First-principles data

* an O vacancy with added 2 F near the interface of amorphous SiO2 on amorphous InGaZnO4, 2.2 Å into the amorphous InGaZnO4 from interface 1: r²SCAN (remark: one site in one model; shallow levels aren't counted) stable charge state across the a-InGaZnO₄ band gap 0.00 e